Computed values

Crystal & Symmetry & Method & Volume [Å³ per atom] \\
\hline
triclinic copper vanadium oxide (CuV2O6) & P-1 & MACE-MPA-0+D3(BJ) (machine-learned potential) & 12 \\
monoclinic nickel silver antimonide (Ni4AgSb) & C2/m & PBEsol & 13 \\